LaBi4AgS8 (R3m) by DFT (PBEsol) => ε(0) 21.1
CaAuGe (P-6m2) by LDA (VWN) => theoretical VBM–CBM gap 0.00 eV
GdRhH6 (R-3m) by r2SCAN meta-GGA => θ_D^el 442.2 K
TiNb2 (Cmmm) by DFT (PBEsol) (remark: without LO-TO splitting) => highest Γ-point phonon frequency 230 cm-1
Pt4S3Se2Te3 (P3m1) by HSE06 hybrid DFT => theoretical VBM–CBM gap 0.00 eV
Se5S3 (P1) by rVV10 (remark: doubtful) => average electron effective mass 0.61 m_0
LuFCl2 (C2/c) by HSE06 hybrid DFT (remark: doubtful) => hole effective mass (harmonic mean over directions) 1.372 m_0
Zn6TiO8 (Fm-3m), [111] axis strained uniaxially by +1.5% by DFT (PBEsol) (remark: without LO-TO splitting) => highest Γ-point phonon frequency 610 cm-1
InGa2TeSe2 (P3m1), +1.2% (0001) biaxial strain by r2SCAN+D3(BJ) => lowest zone-centre optic mode frequency (negative when imaginary) 15.18 cm-1
ordered In0.25Al0.75Bi (Cm) by PET-OMAD-S (machine-learned potential) => lowest zone-centre optic mode frequency (negative when imaginary) 28.78 cm-1
ZrCuGe (P6_3/mmc) by HISS => volume per atom 16.2 Å³ per atom
Ag3SbTe4 (I-42m) by r2SCAN meta-GGA => density 5.972 g/cc, mean NN distance 2.775 Å, cell parameter a 6.460 Å, c 12.73 Å, avg. NN distance at the Ag site (4 neighbors) 2.781 Å
Li2Ta2SeS3 (P3m1), [1-100] axis strained uniaxially by +1.5% by PET-OMat-S (machine-learned potential) => volume per atom 16.5 Å³ per atom
Ta3W2Co (P4/mmm) by SevenNet-l3i5 (machine-learned potential) => bulk elastic modulus 247 GPa
Ga5N2As2Sb (R3m) by DFT (PBEsol) (remark: without LO-TO splitting) => highest Γ-point phonon frequency 607 cm-1
CuScBiCrO6 (Cm) by r2SCAN meta-GGA (remark: doubtful: two programs disagree under PBEsol) => c 5.107 Å, conventional-cell β 119.9 °
Ag2RaSiS4 (I-42m) by OFR2 => average electron effective mass 0.23 m_0
LiLuS2 (I4_1/amd) by SCAN => volume per atom 19.2 Å³ per atom
lutetium orthotantalate (P2/c) by BEEF-vdW => ΔE_f -3.29 eV per atom
Sr3PbO4 (Amm2) by rVV10 => ΔE_f -2.55 eV per atom
HfPdIn (Cmcm) by r2SCAN meta-GGA => ΔE_f -0.54 eV per atom
Rb2BaThSe4 (P2/m) by r2SCAN meta-GGA (remark: without LO-TO splitting) => highest Γ-point phonon frequency 166 cm-1
WHf3Se8 (P-6m2) by rVV10 => lowest zone-centre optic mode frequency (negative when imaginary) 10.50 cm-1
strontium dithionate (R3) by HSE06+D3 => volume per atom 19.0 Å³ per atom